| compound | space group | case | theory | result |
|---|---|---|---|---|
| monoclinic HgIn2As2Br2 | C2 | +2.25% shear strain between [001] and [010] | PBE | average nearest-neighbor distance 2.634 Å; shortest bond length from Br to its first coordination sphere 2.710 Å; largest Br–ligand distance in the first coordination shell 2.876 Å |
| monoclinic AlP2N3 | C2/m | +1% biaxial strain in the (001) plane, other dimensions held | rev-vdW-DF2 | average nearest-neighbor distance 1.723 Å; shortest bond length from N to its first coordination sphere 1.662 Å; largest N–ligand distance in the first coordination shell 1.893 Å |